[DFT-PBE] Ca2TeSe (P4/mmm): G_VRH = 27.16 GPa, Young's modulus (Voigt–Reuss–Hill average) = 66.92 GPa, isotropic Poisson ratio (VRH) = 0.232, v_L (polycrystal) = 4.405 km s⁻¹, transverse sound velocity v_t of the polycrystalline aggregate = 2.603 km s⁻¹, Θ_D (elastic) = 277.3 K
[MACE-MPA-0 (machine-learned potential)] SnMg3Se4 (Pm-3m): G_VRH = 28.00 GPa, Young's modulus (Voigt–Reuss–Hill average) = 72.41 GPa, highest Γ-point phonon frequency of the simulation cell = 163.1 cm-1, isotropic Poisson ratio (VRH) = 0.293, v_L (polycrystal) = 4.565 km s⁻¹, transverse sound velocity v_t of the polycrystalline aggregate = 2.469 km s⁻¹
[MACE-MPA-0 (machine-learned potential)] ordered Mg0.25Cd0.75Cu2 (P-4m2): G_VRH = 35.55 GPa, Young's modulus (Voigt–Reuss–Hill average) = 94.07 GPa, highest Γ-point phonon frequency of the simulation cell = 272.2 cm-1, excess enthalpy over a mechanical mixture of Fd-3m MgCu2 and Fd-3m CdCu2 = -10.82 meV atom⁻¹, isotropic Poisson ratio (VRH) = 0.323, v_L (polycrystal) = 4.093 km s⁻¹
[PET-OMat-S (machine-learned potential)] ordered NiGe0.5Si0.5 (P21): G_VRH = 32.67 GPa, Young's modulus (Voigt–Reuss–Hill average) = 91.11 GPa
[MACE-MPA-0 (machine-learned potential)] Li4AlGa3O8 (C2): G_VRH = 45.63 GPa, Young's modulus (Voigt–Reuss–Hill average) = 116.5 GPa, highest Γ-point phonon frequency of the simulation cell = 752.6 cm-1, excess enthalpy over a mechanical mixture of P41212 LiAlO2 and P41212 LiGaO2 = 1.502 meV atom⁻¹, isotropic Poisson ratio (VRH) = 0.276, v_L (polycrystal) = 6.470 km s⁻¹
[DFT-PBE] PbCoNb (F-43m): G_VRH = 60.81 GPa, Young's modulus (Voigt–Reuss–Hill average) = 160.2 GPa, elastic constant C11 = 266.5 GPa, elastic constant C12 = 85.83 GPa, elastic constant C44 = 46.42 GPa
[PET-OMat-S (machine-learned potential)] SnAlGa2Li2 (Cm): G_VRH = 17.82 GPa, Young's modulus (Voigt–Reuss–Hill average) = 46.93 GPa, highest Γ-point phonon frequency of the simulation cell = 289.0 cm-1, isotropic Poisson ratio (VRH) = 0.317, v_L (polycrystal) = 3.986 km s⁻¹, transverse sound velocity v_t of the polycrystalline aggregate = 2.063 km s⁻¹
[DFT-PBEsol] ilmenite-type LiNbO3 (R-3): G_VRH = 44.00 GPa, Young's modulus (Voigt–Reuss–Hill average) = 113.1 GPa, elastic constant C11 = 219.0 GPa, elastic constant C12 = 103.9 GPa, elastic constant C13 = 21.83 GPa, elastic constant C33 = 122.8 GPa; vs experimental value: LiNbO3 (R3c): Young's modulus 170 GPa; LiNbO3 (trigonal, R3c): shear modulus 66.2 GPa (single crystal, 293 K, Hill average of single-crystal constants, adiabatic, resonance)
[PET-MAD-S 1.6+D3(BJ) (machine-learned potential)] Bi2TeSe (P3m1): G_VRH = 15.07 GPa, Young's modulus (Voigt–Reuss–Hill average) = 38.94 GPa, elastic constant C11 = 64.75 GPa, elastic constant C12 = 22.66 GPa, elastic constant C13 = 23.63 GPa, elastic constant C33 = 31.18 GPa
[PET-OMat-S+D3(BJ) (machine-learned potential)] Ag2AlInCl8 (P-1): G_VRH = 8.42 GPa, Young's modulus (Voigt–Reuss–Hill average) = 22.09 GPa, highest Γ-point phonon frequency of the simulation cell = 395.4 cm-1, excess enthalpy over a mechanical mixture of C2/m AgAlCl4 and C2/m AgInCl4 = 2.265 meV atom⁻¹, isotropic Poisson ratio (VRH) = 0.312
[rigid-ion Morse (force field)] Zn5MgO6 (P31m): G_VRH = 37.51 GPa, Young's modulus (Voigt–Reuss–Hill average) = 103.6 GPa, elastic constant C11 = 205.3 GPa, elastic constant C12 = 135.4 GPa, elastic constant C13 = 117.5 GPa, elastic constant C33 = 167.3 GPa
[DFT-PBE] Sn4S5Se3 (R3m): G_VRH = 22.03 GPa, Young's modulus (Voigt–Reuss–Hill average) = 54.44 GPa, elastic constant C11 = 69.02 GPa, elastic constant C12 = 20.48 GPa
[DFT-PBEsol] Al5GaN6 (P31m): G_VRH = 117.5 GPa, Young's modulus (Voigt–Reuss–Hill average) = 294.8 GPa, elastic constant C11 = 374.2 GPa, elastic constant C12 = 135.4 GPa
[MACE-MPA-0 (machine-learned potential)] TaCrC2 (R-3m): G_VRH = 154.2 GPa, Young's modulus (Voigt–Reuss–Hill average) = 390.8 GPa, elastic constant C11 = 466.0 GPa, elastic constant C12 = 163.2 GPa, elastic constant C13 = 187.4 GPa, elastic constant C33 = 515.8 GPa
[MACE-MPA-0 (machine-learned potential)] NbPb2ScO6 (Amm2): G_VRH = 44.27 GPa, Young's modulus (Voigt–Reuss–Hill average) = 114.6 GPa
[MACE-MPA-0 (machine-learned potential)] Ir3RuSi8 (Cmmm): G_VRH = 22.80 GPa, Young's modulus (Voigt–Reuss–Hill average) = 65.67 GPa, highest Γ-point phonon frequency of the simulation cell = 364.1 cm-1
[DFT-PBEsol] K4Mg4Sb3As (I4mm): G_VRH = 16.04 GPa, Young's modulus (Voigt–Reuss–Hill average) = 39.57 GPa, highest Γ-point phonon frequency of the simulation cell = 283.6 cm-1, excess enthalpy over a mechanical mixture of P4/nmm KMgAs and P4/nmm KMgSb = 7.054 meV atom⁻¹, isotropic Poisson ratio (VRH) = 0.233, v_L (polycrystal) = 3.807 km s⁻¹
[MACE-MPA-0 (machine-learned potential)] Ba2Ag4HfZrO8 (P-1): G_VRH = 26.83 GPa, Young's modulus (Voigt–Reuss–Hill average) = 72.47 GPa, highest Γ-point phonon frequency of the simulation cell = 604.2 cm-1, excess enthalpy over a mechanical mixture of C2/m BaAg2HfO4 and C2/m BaAg2ZrO4 = -0.515 meV atom⁻¹, isotropic Poisson ratio (VRH) = 0.350, v_L (polycrystal) = 4.365 km s⁻¹
[PET-MAD-S 1.6 (machine-learned potential)] Sn4Se7S (P1): G_VRH = 11.03 GPa, Young's modulus (Voigt–Reuss–Hill average) = 26.90 GPa, highest Γ-point phonon frequency of the simulation cell = 335.2 cm-1, excess enthalpy over a mechanical mixture of I-42d SnS2 and I-42d SnSe2 = 0.894 meV atom⁻¹, isotropic Poisson ratio (VRH) = 0.219, v_L (polycrystal) = 2.553 km s⁻¹
[PET-MAD-S 1.6 (machine-learned potential)] Al4As2PSb (Pm): G_VRH = 37.01 GPa, Young's modulus (Voigt–Reuss–Hill average) = 93.22 GPa, highest Γ-point phonon frequency of the simulation cell = 397.3 cm-1, excess enthalpy over a mechanical mixture of Amm2 Al4As3Sb and Amm2 Al4P3Sb = 1.871 meV atom⁻¹, isotropic Poisson ratio (VRH) = 0.259, empirical Vickers hardness estimate = 5.589 GPa
[DFT-PBEsol] Ga4Sb3Bi (Pmm2): G_VRH = 25.74 GPa, Young's modulus (Voigt–Reuss–Hill average) = 65.73 GPa, isotropic Poisson ratio (VRH) = 0.277, v_L (polycrystal) = 3.716 km s⁻¹, transverse sound velocity v_t of the polycrystalline aggregate = 2.065 km s⁻¹, Θ_D (elastic) = 222.0 K
[DFT-PBEsol] In3PAs2 (Imm2) (remark: doubtful): G_VRH = 26.15 GPa, Young's modulus (Voigt–Reuss–Hill average) = 68.36 GPa, isotropic Poisson ratio (VRH) = 0.307, empirical Vickers hardness estimate = 3.949 GPa, v_L (polycrystal) = 4.197 km s⁻¹, transverse sound velocity v_t of the polycrystalline aggregate = 2.215 km s⁻¹
[PET-OMAD-S (machine-learned potential)] ordered Ga0.5Al0.5Sb0.75As0.25 (Fmm2): G_VRH = 30.28 GPa, Young's modulus (Voigt–Reuss–Hill average) = 76.56 GPa, highest Γ-point phonon frequency of the simulation cell = 333.4 cm-1, excess enthalpy over a mechanical mixture of P-4m2 GaAlSb2 and P-4m2 GaAlAs2 = 9.928 meV atom⁻¹
[MACE-MPA-0 (machine-learned potential)] ordered Zr0.75Ti0.25PdSn (P-43m): G_VRH = 44.59 GPa, Young's modulus (Voigt–Reuss–Hill average) = 118.1 GPa, highest Γ-point phonon frequency of the simulation cell = 201.0 cm-1, excess enthalpy over a mechanical mixture of F-43m TiPdSn and F-43m ZrPdSn = 3.586 meV atom⁻¹, isotropic Poisson ratio (VRH) = 0.324, v_L (polycrystal) = 4.640 km s⁻¹